Formula; Symmetry; System; Method; Result
Al2IrLi; No. 225; (110)-oriented surface; RPBE; adsorption energy of CO by RPBE -1.37 eV
In2SiB6O12; No. 148; -; DD-RSH-CAM; theoretical band gap by DD-RSH-CAM 5.65 eV